Simulation summary

r²SCAN+rVV10 gives the ligand transfer O* + NbCl5 → O-NbCl4* + Cl*, which hands Cl to a top Zn atom (originally bonded to 3 O) on bare (101̄0) surface of wurtzite ZnO (A = 1.34 nm² per surface cell) a new chlorine–zinc bond length in the product of 2.38 angstrom and a new niobium–oxygen bond length in the product of 1.79 angstrom.